Calculated properties

monoclinic HfO2 in P21/c, Ba on Hf's site next to N on O's site, charge -1, on the O site with 3 Hf at 2.04 to 2.14 Å, atom: Ba with 8 O at 2.38 to 3.33 Å and 1 N at 2.66 Å, part of the defect; HSE06 ΔSCF on r²SCAN geometries (remark: such values missed their lab check, which had only other elements); Ba 3d core-level shift with respect to Ba_Hf in the -2 charge state 1.29 eV